- zinc-blende InP (F-43m), Ni on In's site, in its lowest form at each charge: DD-r2SCAN isotropic principal value of the elastic dipole (positive if it expands the crystal) (charge 0) -8.5 eV
- diamond-cubic Ge (Fd-3m), interstitial vanadium (V, which isn't a vacancy), in its lowest form at each charge: DD-r2SCAN isotropic principal value of the elastic dipole (positive if it expands the crystal) (charge +2, Fermi level at the valence band top) 6.6 eV
- cubic zinc telluride, Sb at the Zn position, lowest formation energy configuration for each q: DD-r2SCAN (remark: not checked against measurements) isotropic principal value of the elastic dipole (positive if it expands the crystal) (charge +1, Fermi level at the valence band top) 9.2 eV
- zinc-blende GaAs (F-43m), Tc on Ga's site, in its lowest form at each charge: DD-r2SCAN isotropic principal value of the elastic dipole (positive if it expands the crystal) (charge 0) -0.7 eV
- cubic gallium monophosphide, Mo at the Ga position, lowest formation energy configuration for each q: DD-r2SCAN (remark: not checked against measurements) isotropic principal value of the elastic dipole (positive if it expands the crystal) (charge -1, Fermi level at the valence band top) 0.7 eV